Crystal & Symmetry & Case & Theory & Remark & Result \\
\hline
Sc₄CoCu₂Ga intermetallic & R-3m, rhombohedral & +2.4% (10-10) biaxial strain & PBEsol & - & DOS near EF (about ±0.2 eV) 0.626 states/eV per atom; total energy per atom referenced to zero strain 9.818 meV atom⁻¹; average in-plane stress (tensile positive) 3.861 GPa \\
BaAuZn₂Ga intermetallic & I4mm, tetragonal & - & PBEsol & - & DOS near EF (about ±0.2 eV) 0.535 states/eV per atom; arithmetic mean of the Voigt and Reuss shear moduli 15.81 GPa; Hill-averaged Young's modulus 43.76 GPa; C11 109.2 GPa; C12 22.62 GPa; C13 54.22 GPa \\
Sr₂ZrAu₃Sb₄ (strontium zirconium gold antimonide) & P-4m2, tetragonal & - & PBEsol & - & DOS near EF (about ±0.2 eV) 0.473 states/eV per atom \\
AgEuSeF & P4/nmm, tetragonal & - & r2SCAN & doubtful: the average over energy may be far from the value at the Fermi level itself, and can even change the other way & DOS near EF (about ±0.2 eV) 2.018 states/eV per atom \\
Cr5Rh & P4/mmm & - & rMS-RPBEl & doubtful & DOS near EF (about ±0.2 eV) 0.634 states/eV per atom; spin polarisation of the electronic states near the Fermi level 63.89 %; maximum spin magnetic moment on a single atom 2.362 Bohr magnetons \\
CuMgPI & Pmm2, orthorhombic & - & r2SCAN & - & DOS near EF (about ±0.2 eV) 0.473 states/eV per atom; ⟨vF⟩ 3.295 10⁵ m/s \\
Pt₂Cu₃Au₃ intermetallic & P2/m, monoclinic & P2/m-type order, 67% pairs of dissimilar atoms & optB88-vdW & - & DOS near EF (about ±0.2 eV) 0.364 states/eV per atom \\
TaMo₈ intermetallic & I4/mmm, tetragonal & external pressure of 4.5 GPa & r2SCAN & doubtful: the k-mesh, or the interpolation on it, may be too coarse & DOS near EF (about ±0.2 eV) 0.514 states/eV per atom \\